Calculated properties

compound; system; method; remark; result
m-HfO2; silicon–carbon complex (SiHf–CO), q = +2, 3-fold coordinated O site, host O–Hf bond lengths 2.04–2.14 Å; r2SCAN; such values missed their lab check; "initial-state O 1s core-level binding-energy shift relative to the perfect crystal, averaged over 2 atoms 3.1 Å from the defect center 0.52 eV; initial-state O 1s core-level binding-energy shift relative to the perfect crystal (single atom 3.4 Å from the defect center, lower value of the 2 inequivalent sites at that distance) 0.30 eV; initial-state ΔEB(O 1s) w.r.t. perfect crystal (one atom at r = 3.4 Å from defect center, higher-valued of 2 site types at this r) 0.53 eV; defect-induced change in the 1s binding energy of one oxygen atom 3.5 Å from the center of the defect (initial-state model, relative to the perfect crystal) 0.74 eV; defect-induced change in the 1s binding energy of one oxygen atom 4.2 Å from the center of the defect (initial-state model, relative to the perfect crystal) 0.36 eV; defect-induced change in the 1s binding energy of one oxygen atom 5.3 Å from the center of the defect (initial-state model, relative to the perfect crystal) 0.66 eV"
gas-phase reaction SiHMe(OEt)2 + HF → SiHMeF(OEt) + EtOH; -; transition-state theory on ωB97M(2)//PBE0-D3(BJ); "not checked against measurements; the barrier from the reactants' complex may be much higher"; "log10(k′/s⁻¹), with k′ the pseudo-first-order rate constant at 100 Pa co-reactant and 200 °C -3.6; log10(k′/s⁻¹), with k′ the pseudo-first-order rate constant at 100 Pa co-reactant and 300 °C -2.6; log10(k′/s⁻¹), with k′ the pseudo-first-order rate constant at 100 Pa co-reactant and 400 °C -1.9"
the reaction BHF* → BH* + F* on Rh(211); -; optB88-vdW//rev-vdW-DF2; not checked against measurements; ΔEr (each adsorbed species calculated separately) -0.18 eV
P-doped (20-21)[1-210] symmetric tilt grain boundary in hcp Ru; taking the place of ruthenium atoms, 4.18 solute atoms per square nanometre; r2SCAN; -; "nearest-neighbour P–Ru spacing (minimum) 2.29 Å; smallest distance between two P atoms 2.70 Å; net Bader charge of the P solute atom -0.19 e; increase in normal expansion over the pure, solute-free grain boundary -0.13 Å"